Computed values

According to optB88-vdW, HgSiNP (space group P3m1) has an elastic stiffness coefficient c44 of 27.98 GPa, a ν_VRH of 0.299, a polycrystalline longitudinal sound velocity of 4.690 km/s, a transverse acoustic velocity vT in polycrystalline form of 2.511 km/s and a Debye temperature (elastic) of 319.7 K.

At the SevenNet-0 (machine-learned potential) level, RuCoNiAl6 (space group P3m1, No. 156) shows an elastic stiffness coefficient c44 of 36.20 GPa.

According to LDA, L12 Ag3Au (space group Pm-3m) (on the lattice of Ag3In) has an elastic stiffness coefficient c44 of 41.10 GPa, a ν_VRH of 0.378, a polycrystalline longitudinal sound velocity of 3.406 km/s, a transverse acoustic velocity vT in polycrystalline form of 1.508 km/s and a Debye temperature (elastic) of 196.7 K.

According to SevenNet-0 (machine-learned potential), TaTi2C2Si (space group P-6m2, No. 187) has an elastic stiffness coefficient c44 of 105.6 GPa, a ν_VRH of 0.307, a polycrystalline longitudinal sound velocity of 6.676 km/s, a transverse acoustic velocity vT in polycrystalline form of 3.520 km/s and a Debye temperature (elastic) of 506.1 K.

Experiment gives unstrained TiAl (γ, P4/mmm) a Poisson's ratio of 0.238. At the PET-OMAD-S (machine-learned potential) level, gamma-TiAl (space group P4/mmm) (on the lattice of TiGa) shows an elastic stiffness coefficient c44 of 125.9 GPa, a ν_VRH of 0.282, a polycrystalline longitudinal sound velocity of 7.180 km/s, a transverse acoustic velocity vT in polycrystalline form of 3.956 km/s and a Debye temperature (elastic) of 531.0 K.

According to LDA, GeBi2Sb2Te7 (space group P-3m1, No. 164) has an elastic stiffness coefficient c44 of 40.69 GPa.

According to PET-OMAD-S (machine-learned potential), Nb5Al2C3 (space group R-3m) has an elastic stiffness coefficient c44 of 132.8 GPa, a ν_VRH of 0.236, a polycrystalline longitudinal sound velocity of 6.902 km/s, a transverse acoustic velocity vT in polycrystalline form of 4.056 km/s and a Debye temperature (elastic) of 559.4 K.

According to PET-OMAD-S (machine-learned potential), Be5Zn (space group P6/mmm, No. 191) (in the Be5Sc lattice) has an elastic stiffness coefficient c44 of 79.86 GPa, a ν_VRH of 0.173, a polycrystalline longitudinal sound velocity of 7.017 km/s, a transverse acoustic velocity vT in polycrystalline form of 4.413 km/s and a Debye temperature (elastic) of 665.8 K.